SG4 predicts that Cu2SnS3 (Imm2) has a near-Fermi-level density of states (DOS, window half-width ≈ 0.2 eV) of 0.058 states/eV per atom.